Simulation summary

| Compound | Symmetry | Theory | Result |
|---|---|---|---|
| Ba4AsH5 | C2/m | r2SCAN+rVV10 | hole mass (along b) 0.68 m_e; hole mass (at 3° from the normal to the ab plane) 11 m_e |
| Na3Fe(PO4)2 | C2/c | r2SCAN+U | hole mass (along b) 9.7 m_e; hole mass (at 16° from the normal to the ab plane) 11 m_e; hole mass (at 16° from a) 18 m_e |